DFT results

Formula & Symmetry & Theory & Remark & Energy of mixing from Pb2SSe and Pb2TeSe in the P4/mmm structure [meV/atom] \\
\hline
Pb4TeSSe2 & I4/mmm & DFT (PBE) & doubtful: it includes the strain energy of another functional's geometry & 7.420 \\